crystal  symmetry  case  theory  remark  result
InGaZnO₄  P2/m, no. 10  nitrogen in an interstitial position, Ga and Zn ordered in rows, charge 0, spin 1/2, about Cs symmetry, nucleus: O with 1 N at 1.34 Å and 2 In at 2.15 Å, 1.34 Å from the atom with the most spin  DD-PBE0 on HSE06 geometries  the sign means little, as η is near 1  oxygen-17 quadrupole coupling constant (QCC) 10.7 MHz
HfN  Fm3̄m, no. 225  argon in an interstitial position, kick-out geometry (lowest energy), Ar in the N site with the ejected N nearby, neighbours of Ar: 4 N, 6 Hf, host N moved off lattice positions, Ar(g) reference  RPBE on rescaled r²SCAN geometries  not checked against measurements; the small cell strains the interstitial, raising its energy  energy of solution ΔE_sol (ZPE not included) 13.66 eV; ZPE-corrected solution energy (ZPE from r2SCAN) 13.72 eV
OsAl  Pm-3m  free-standing 4.03 nm thick (110) film, 19 atomic layers, 300 K, current along [001], by projection on atomic spheres  DFT (r2SCAN)  -  ballistic conductance projected onto layer 19 from the top (Al + Os), normalized to the total 6.5 %
amorphous InGaO_x (In/Ga = 2/1)  -  O atom (bonded to 2 In and 1 Ga; 2.73 Å from the defect) at an O vacancy with one H 4.4 Å away (charge +1; as H on metal; the missing O was bonded to 1 In and 2 Ga; the metals nearest to the vacant site are Ga at 2.1 Å, Ga at 2.5 Å, In at 2.7 Å, In at 3.1 Å and Ga at 3.2 Å)  DFT (r2SCAN)  not checked against measurements; a learned potential made the glass; without the cell's charged background, about 0.2 eV higher per unit of positive charge; with the core hole its sign may differ  O 1s binding energy shift in the initial-state approximation, relative to the O mean in the pristine film 0.03 eV; initial-state O 1s core-level binding energy shift relative to the same atom in the defect-free structure 0.11 eV
zinc blende GaN with Mg on 6.25% of the cation sites and Mo on 2.08% of the cation sites  -  stress-free, one quasi-random Ga44Mg3MoN48 cell  HSE06 on r²SCAN+rVV10 geometries  this method missed its lab check  theoretical band gap (counting any defect levels) 2.31 eV
one C atom on free-standing graphene with a divacancy whose 4 rim atoms are replaced by N  -  -  r²SCAN+rVV10  not checked against measurements; roughly relaxed, and needn't be a minimum or a saddle  energy relative to the free atom held at the neck of the widest channel -3.68 eV
SiO₂(101) (α-cristobalite, 4.9 single silanols/nm²)  -  band of the C-C stretch of CH2 bonded to two C (mixed with the bend of CH bonded to two C and Ir; rock of CH2 bonded to two C; the 3rd highest in wavenumber of 4 such; one mode per cell) at the reacting site after the step O-H* + Ir(EtCp)(cod) → O-Ir(cod)* + EtCpH (cod = 1,5-cyclooctadiene), A_cell = 1.6 nm²  rev-vdW-DF2  such values missed their lab check in r2SCAN+rVV10; the product may have lower forms  harmonic frequency 867 cm^-1
(0001) face of ruthenium with 25% of its hcp hollows filled by oxygen in a 2×2 superstructure  -  C atom (bonded to O and Co, and to 3 Ru of the surface; one of 3 alike) of intact adsorbed Co(CO)3(NO), adsorbed at an areal density of 0.99/nm²  PBEsol ΔSCF on r²SCAN+rVV10 geometries  not checked against measurements  C 1s CLS with the bare substrate's work function added, vs. gaseous Co(CO)₃(NO) (C site bonded to O and Co) -2.94 eV
In₂O₃ in the amorphous phase  -  13 O atoms (those within 4 Å of the defect) at an O vacancy holding one H (charge +1; as H on metal; the missing O was bonded to 4 In; nearest metals In at 2.0 Å, In at 2.1 Å, In at 2.2 Å, In at 2.9 Å and In at 3.5 Å)  DFT (r2SCAN)  not checked against measurements; a learned potential made the glass; without the cell's charged background, about 0.2 eV higher per unit of positive charge  mean O 1s binding energy shift in the initial-state approximation, relative to the same atoms without the defect 0.04 eV
hydrogen-terminated silicon (110) with one Si-H bond per top-layer atom  -  etch step (*Si)(*SiH)2Si• + CH3F(g) → (*Si)(*SiH)2SiF + CH3(g) (the dangling bond taking F from CH3F), 1.25 nm² slab model  r²SCAN+rVV10  its k-points omit Γ, so the gap may be too wide  lowest unoccupied energy level of the slab relative to vacuum after the reaction step and removal of any gaseous product -3.37 eV
InP  -  phosphorus antisite on the indium site next to a phosphorus antisite on the indium site, charge -1, spin 1/2, about C1 symmetry, nucleus: In with 4 P at 2.55 to 2.58 Å, 4.41 Å from the atom with the most spin  hybrid DFT (HSE06)  this charge is never the stable one  integrated spin magnetization in the atom's Voronoi volume 0.028 electrons; atomic s spin population ρs (PAW sphere) 0.004 electrons; integrated p spin density inside the atomic PAW sphere 0.010 electrons; d-projected spin magnetization within the atom's PAW sphere 0.004 electrons
single Mo adatom on the Al(111) surface alloy with 25 at.% Ag in the outermost layer  -  -  r²SCAN+rVV10  not checked against measurements; the adatom is metastable, as it's lower once it enters or rearranges the surface; functionals disagree on its spin; the added element's arrangement is assumed  activation energy for adatom hopping along the easiest direction 0.422 eV; exchange diffusion barrier with a surface atom 0.752 eV
the reaction CH2CHCCCHCHC* + O* → CHCHCCCHCHC* + OH* on Ir(100)  -  -  r²SCAN+rVV10//rev-vdW-DF2  not checked against measurements  reaction energy at infinite separation of the adsorbed species -0.43 eV
Si₃H₈_ad on the mixed Co–Si termination of CoSi(100) already covered by Si adatoms at an areal density of 13.7 nm⁻²  -  lateral cell area: 1.17 nm²  rev-vdW-DF2  this method missed its lab check on clean surfaces; an adsorbate has partly split; an adsorbed state may be short-lived; it may split as it lands; it binds differently on the clean surface  adsorption energy difference from the bare surface (positive if weaker) 2.89 eV
the gas-phase dissociative ionization e⁻ + Ru(NMe2)2 → Ru(NMe2) + NMe2⁺ (rearranged) + 2 e⁻  -  -  B2GP-PLYP-D3(BJ)//ωB97X-D3(BJ)  not checked against measurements  0 K thermochemical threshold energy 8.76 eV
Al₃Zr  I4/mmm, no. 139  free-standing [110] nanowire (d = 0.48 nm), D0₂₃ structure, 6 atoms per repeat unit, composition Al₄Zr₂  DFT (r2SCAN)  magnetic here, unlike the bulk, perhaps spuriously; a lower magnetic state may have been missed  highest atom-resolved magnetic moment 0.44 μB; lowest signed atom-resolved magnetic moment (positive along the largest moment) -0.03 μB; signed sum of atomic magnetic moments in the 6-atom cell 0.86 μB
GaN  -  silver substituting for gallium, charge +1, spin 3/2, about C3v symmetry, nucleus: Ag with 4 N at 2.14 Å, part of the defect and with the most spin  r²SCAN on HSE06 geometries  transition-metal guests' couplings missed their lab check; the orbital term is left out, and may be large  anisotropic ¹⁰⁷Ag hyperfine constant b (A∥ = a + 2b) -0.33 MHz
CH3 adsorbed on Si-terminated IrSi(011) (axes b < a < c) precovered with 2.5 CH2CHCH2 per nm²  -  lateral cell area: 1.57 nm²  r²SCAN+rVV10//rev-vdW-DF2  the same calculation in rev-vdW-DF2 missed its lab check on clean surfaces; the layer rearranges into a higher form than its reference, and a lower one may exist  ΔE_ads (negative for stable adsorption) -2.20 eV; adsorption energy difference from the bare surface (positive if weaker) 0.51 eV
gas-phase dissociation CoCp(thf) → Co(thf) + Cp  -  thf: tetrahydrofuran  PBE0-D3(BJ)//ωB97X-D3(BJ)  not checked against measurements  ΔE_diss(0 K) 3.28 eV
H₃O⁺-assisted cleavage of the In–N bond by HF in water for the In(OH)₂(H₂O)-NHIn(OH)₂(H₂O) cluster model of InN  -  pathway with the new ligand coordinating to the metal first, 3 additional explicit waters, preformed etchant complex at 1 mol/L  r²SCAN-D4/SMD//B3LYP-D4  this method missed its lab check; includes the metal's uptake of water; the metal may hold too few waters; forms with a further bridge, which can be much lower, were left out  free energy of the product complex with respect to the isolated reactants at 25 °C -160.0 kJ/mol
m-HfO₂  -  zirconium substituting for hafnium next to an oxygen-site vacancy, charge -1, spin 1/2, on the O site with 4 Hf at a mean 2.20 Å, about C1 symmetry, nucleus: Hf with 6 O at 2.08 to 2.21 Å, 3.27 Å from the atom with the most spin  PBEsol on HSE06 geometries  -  integrated spin magnetization in the atom's Voronoi volume 0.134 electrons
amorphous InGaO_x (In/Ga = 1/5)  -  O atom (bonded to 1 In and 2 Ga; to 3 Ga without the defect; 2.73 Å from the defect) at an O vacancy holding one H (charge +1; as H on metal; the missing O was bonded to 1 In and 2 Ga; nearest metals Ga at 1.8 Å, In at 2.3 Å, Ga at 3.0 Å, Ga at 3.6 Å and Ga at 3.7 Å)  HSE06 on r²SCAN geometries  such values missed their lab check; a learned potential made the glass; includes a lasting rearrangement of the glass; the sign means little, as η is near 1  nuclear quadrupole coupling constant C_Q of ¹⁷O 5.95 MHz
amorphous GaZnO_x (Ga/Zn = 5/1)  -  mean spectrum of 8 random O atoms, pristine, quenched model 3, 1 eV broadening, energies calibrated against the measured ZnO peak  LAK with a full core hole on r²SCAN geometries  such values missed their lab check; a learned potential made the glass  O K-edge onset energy (σ = 0.25 Mb) 532.45 eV; normalized first moment of the O K-edge XAS spectrum over 528–548 eV 538.72 eV; O K-edge XAS peak position (only peak) 534.9 eV
β-Si₃N₄  P6₃/m, no. 176  aluminum substituting for silicon, electrically neutral, paramagnetic with 1 unpaired e⁻  r²SCAN + T-matrix  not checked against measurements; leaves out scattering by the defect's spin or reorientation; this method makes the pure crystal's conductivity far too high; sensitive to a small gap between the defect's levels  frequency of the lowest phonon-scattering resonance, sharp or broad, determined from scattering phase shifts 10 THz
reaction of RuF₅ with SiHCl₃ to form Ru(SiCl₃)F₄ and HF in the gas phase  -  -  transition-state theory with Eckart tunneling on PW6B95-D3(BJ)//ωB97X-D3(BJ)  not checked against measurements; a far lower saddle may exist  log10 of the high-pressure-limit rate constant (cm³ molecule⁻¹ s⁻¹) at 100 °C -23.9; log10 of the high-pressure-limit rate constant (cm³ molecule⁻¹ s⁻¹) at 200 °C -22.1; log10 of the high-pressure-limit rate constant (cm³ molecule⁻¹ s⁻¹) at 300 °C -20.8; log10 of the high-pressure-limit rate constant (cm³ molecule⁻¹ s⁻¹) at 400 °C -19.9
O interstitial in amorphous In-Ga-Zn-O (In:Ga:Zn = 1:1:2)  -  at a site where it rests at charge 0 as a peroxide ion, with O bonded to In at 2.17 Å, Zn at 2.25 Å, In at 2.31 Å, and O bonded to Zn at 1.95 Å, In at 2.12 Å, Fermi level at the conduction band minimum, against ½O2  HSE06 (relaxed in HSE06)  a learned potential made the glass; not checked against measurements, and a related check on crystals missed; one site in one model  defect formation energy E^f[X^q] for q = -1 -0.02 eV
corundum-type Ga₂O₃  -  palladium in an interstitial position, each chemical potential set to the energy per atom of the pure element  r²SCAN with HSE06 band edges  a lower state may be missing; not checked against measurements  midgap formation energy 4.46 eV; ground-state defect charge for EF − EV = Eg/2 2 e
Al≡O3 in place of •Si≡O3 near the {0001} 4H-SiC–SiO₂ interface  -  depth 4.6 Å in a-SiO₂ from interface 1, on Si-face 4H-SiC (0001)  HISS  one site in one model; shallow levels aren't counted  stable charge state across the 4H-SiC band gap 0.00 e
W-site-doped 2H-WS₂ (P63/mmc) with an atomic ratio V/(W + V) of 3.12% (5.7×10²⁰ cm⁻³)  -  bulk layered structure, periodically repeated neutral impurities, r2SCAN+rVV10 lattice of the pure host, spin-orbit coupling not included  r²SCAN on r²SCAN+rVV10 geometries  the same calculation in HSE06 missed its lab check  free-hole optical mass m_opt 0.789 m_0; ħω_p 1.00 eV
polar o-phase (Pca21) Hf₀.₅Zr₀.₅O₂ (111) layer between two grounded Pt (111) contacts  -  6 cation planes thick, ordered alloy, fcc Pt strained to fit the film, abrupt single-domain model, polarization counted from cubic fluorite, with W in place of all the outermost cations and 1 O added for each outermost cation at its top interface, polarized toward the top interface  LDA on r²SCAN+rVV10 geometries  not checked against measurements; an electrode reconstructed; the film became distorted at an interface  electric field across the film thickness (negative when opposing the polarisation) -2.7 MV/cm
Sb2Te3  -  recoiling Te atom, tetradymite structure, bonded to 6 Sb, 140-atom cell at 0 K, at r2SCAN+rVV10's lattice, kicked about 3° off [10-10], 36° from pointing at a bonded neighbour, on a line that passes 1.9 Å from the Sb atom 2.6 Å ahead  r²SCAN molecular dynamics  not checked against measurements  threshold displacement energy for any permanent damage 10.4 eV
Cl-doped HfS₂ (P3̅m1), 1.04% Cl_S, 3.1×10²⁰ cm⁻³  -  bulk layered structure, periodically repeated neutral impurities, r2SCAN+rVV10 lattice of the pure host, spin-orbit coupling not included  LAK on r²SCAN+rVV10 geometries  not checked against measurements  energy shift of the top of the valence band on doping, with the cores of the host atoms lined up -0.029 eV; spectral weight PKm(k) of the valence band edge state 98 %; Cl character at the top of the valence band 0.2 %; doping-induced conduction band edge shift (aligned at the host cores) -0.029 eV; Bloch character retained by the conduction band edge 81 %; percentage contribution of chlorine to the conduction band minimum (CBM) 0.2 %